Calculated properties

When one Ne atom in a-SiCN:H with 21 at.% H (modeled as Si$_{46}$N$_{32}$C$_{26}$H$_{28}$) (TS, one cell's bottleneck, 11 Si/5 C/6 N ring, center 1.83 Å from nearest pristine-glass atom, min. contact 1.97 Å (Ne–H)) is calculated with r2SCAN+rVV10 (remark: the glass is a bond-switching model), the QTAIM charge of Ne is -0.04 e, the maximum displacement d$_{max}$ of any glass atom is 0.15 Å and the glass-network distortion energy ΔE$_{dist}$ is 0.07 eV.
When CN(ads) on Mo(321) (slab cell with a surface area of 1.11 nm²) is calculated with rev-vdW-DF2, the adlayer energy of formation normalized per adsorbate, 9.9 adsorbates per nm², reference gases CH$_{4}$, NH$_{3}$ and H$_{2}$ is 1.04 eV and the adlayer energy of formation normalized per adsorbate, 10.8 adsorbates per nm², reference gases CH$_{4}$, NH$_{3}$ and H$_{2}$ is 1.19 eV.
We ran rev-vdW-DF2 on NO adsorbed on Ru(0001) in the presence of 1.3 preadsorbed ethylbenzene molecules per nm² (1.59 nm² cell, PhEt: ethylbenzene) (remark: this method missed its lab check on clean surfaces) and found that its E$_{ad}$ (negative = bound) is -2.95 eV.
We ran HSE06 (partly with r2SCAN force constants) + T-matrix and Boltzmann transport on B replacing In ($\mathrm{B_{In}}$) in ZnInGaO$_{4}$ (space group R3m, no. 160) (ordered host, q = 0, B relaxes off-site to an interstitial-like position next to a vacancy, n$_{def}$ = 1 × 10²⁰ cm⁻³) (remark: the same calculation in r2SCAN missed its lab check; the real, disordered material conducts heat much less well) and found that its κ$_{lat}$ perpendicular to c at room temperature is 17.7 W m⁻¹ K⁻¹ and its lattice thermal conductivity along the c axis at room temperature is 14.5 W m⁻¹ K⁻¹.
When a Zn atom (bonded to 3 O at 1.83 to 2.06 Å) in non-crystalline Ga-Zn oxide of metal composition Ga:Zn = 1:5 (defect-free quenched configuration #1) is calculated with HSE06 on r2SCAN geometries (remark: such values missed their lab check; a learned potential made the glass; the sign means little, as η is near 1), the ⁶⁷Zn quadrupole coupling constant (C_Q) is 46.2 MHz.
When the reaction O-H* + Ru(tmm)(CO)3 → O-Ru(CO)3(tmm·H)* (Ru(tmm)(CO)3 = tricarbonyl(trimethylenemethane)ruthenium) at a full inhibitor layer of trimethoxy(propyl)silane (bound by Si(nPr)(OMe)3 + H* → SiC5H13O2* + CH4O; 2.0 per nm²), less one molecule per cell, on amorphous WO$_{3}$ with an OH density of 4.1 nm⁻², as a model of native W oxide (in-plane cell area 1.46 nm², pressure of the gas 10 Pa) is calculated with transition-state theory on r2SCAN+rVV10 (remark: not checked against measurements; an unconfirmed saddle; one patch of a glass that a learned potential made; with estimated vibrations), the Arrhenius activation energy E$_{a}$ with the adsorbed state as initial state, T = 250 °C is 0.86 eV, the log10 of the pre-exponential factor for the reaction from the adsorbed state in s⁻¹ at 250 °C is 12.7, the decadic logarithm of the rate coefficient in s⁻¹ for reaction out of the adsorbed state at 250 °C is 4.4, the base-10 logarithm of the reverse rate coefficient in s⁻¹ at 250 °C is 6.8 and the log10 of the forward turnover frequency in s⁻¹ at 250 °C, neglecting the reverse reaction is -2.2.
When the vacancy–vacancy complex ($\mathrm{Vac_{Si}}$–$\mathrm{Vac_{Si}}$) in 4H-SiC (space group P6$_{3}$mc, no. 186) (at two h-type Si lattice sites, spin moment 6 μB in the -2 charge state and 5 μB in the -3 charge state, the -2 state being metastable rather than the lowest-energy form) is calculated with r2SCAN (remark: the same atoms are lower as another defect; the spin is unsure; the pair isn't bound at some charges; such values missed their lab check), the relaxation energy in charge state -2, from the equilibrium geometry of charge state -3 is 0.21 eV, the S$_{HR}$ in charge state -2, from the geometry of charge state -3 is 3.2, the ħω_eff, charge state q = -2, along the -2/-3 configuration coordinate is 50 meV, the relaxation energy in charge state -3, from the equilibrium geometry of charge state -2 is 0.22 eV, the S$_{HR}$ in charge state -3, from the geometry of charge state -2 is 3.2 and the ħω_eff, charge state q = -3, along the -2/-3 configuration coordinate is 51 meV.
When the transition state of the gas-phase oxidative addition WCp2 + CH4 → WH(CH3)Cp2 (triplet path) is calculated with ωB97X-D3(BJ), the d(C–H) of the breaking bond is 1.36 Å, the breaking-bond C-H MBO is 0.44, the length of the forming W–C bond is 2.33 Å, the Mayer bond order between the bond-forming W and C atoms is 0.56, the length of the forming W–H bond is 1.74 Å and the Mayer bond order between the bond-forming W and H atoms is 0.54.